DFT results

Formula & Case & Method & Highest filled level relative to the vacuum (on the atom's side) [eV] & Lowest empty level relative to the vacuum (on the atom's side) [eV] \\
\hline
one V atom on free-standing monolayer 1H-WSe2 with a vacancy of one W and all its six Se neighbours & where it lands, in a periodic sheet of 74 atoms & r2SCAN+rVV10 & -5.24 & -4.59 \\